{"formula": "PdPtGe", "sg": "P63mc", "xc": "N12", "density of states within about 0.4 eV of the Fermi energy [states/eV per atom]": 0.338}